First-principles data

| crystal | system | theory | remark | result |
|---|---|---|---|---|
| m-HfO2 | Li-C pair (Li_i–C_O), lowest-energy configuration for each charge state | HSE06 hybrid DFT | not checked against measurements | defect relaxation volume in charge state +1 at E_F = E_VBM 9.8 Å^3; ΔV_rel (q = +1, E_F = E_C) 9.8 Å^3; sensitivity of the defect formation energy to biaxial tensile strain in the (001) plane, charge state +1, electron chemical potential at the VBM -32 meV/%; dE^f/dε under [100] uniaxial tension, charge state +1, E_F = E_V 28 meV/% |
| the reaction Si2H6* + F* → SiH3SiH2* + HF* on Si-terminated MnP-type RhSi(011) (axes b < a < c) | - | rev-vdW-DF2 | this method missed its lab check; the barrier may be far too high, as the path may not begin at the reactant's lowest pose; probably too high; only an estimate, as no saddle converged | barrier height from the separately adsorbed reactants 1.02 eV |